compound & symmetry & system & theory & E_b for In_{Hf}⁻¹ + Cuᵢ⁺³ ⇌ (In_{Hf}–Cuᵢ)⁺² (isolated defects minus complex) [eV] & E_b for In_{Hf}⁻¹ + Cuᵢ⁺² ⇌ (In_{Hf}–Cuᵢ)⁺¹ (isolated defects minus complex) [eV] & E_b for In_{Hf}⁻¹ + Cuᵢ⁺¹ ⇌ (In_{Hf}–Cuᵢ)⁰ (isolated defects minus complex) [eV] \\
\hline
monoclinic HfO₂ & P2₁/c & complex formed by a Cu interstitial and a substitutional In impurity at the Hf site & DFT (r2SCAN) & 1.04 & 0.78 & 0.40 \\